V2NiSi2 (Immm) by DFT (PBEsol) -> DOS within ~0.2 eV of EF 0.516 states/eV per atom, Voigt–Reuss–Hill shear modulus 116.5 GPa, Young's modulus (Voigt–Reuss–Hill average) 293.6 GPa, νH 0.260, speed of sound (longitudinal, polycrystalline) 7.856 km s⁻¹, transverse wave speed cT in a polycrystalline solid 4.476 km s⁻¹
orthorhombic intermetallic Cr4Ni (Fmmm, #69) by r2SCAN meta-GGA -> DOS within ~0.4 eV of EF 0.841 states/eV per atom
cubic lanthanum aluminum sulfide La3AlS (Pm-3m, #221), constrained to the La3ScS lattice by r2SCAN meta-GGA -> ⟨dNN⟩ 3.019 Å, mean bond length between the Al site and its 12 nearest neighbours 3.942 Å
tetragonal zirconium ruthenium rhodium boride ZrRuRh2B (P4/mmm, #123) by MACE-MPA-0 (machine-learned potential) -> Voigt–Reuss–Hill shear modulus 102.3 GPa, Young's modulus (Voigt–Reuss–Hill average) 267.3 GPa, second-order elastic constant C11 419.7 GPa, second-order elastic constant C12 129.1 GPa, second-order elastic constant C13 138.6 GPa, second-order elastic constant C33 420.4 GPa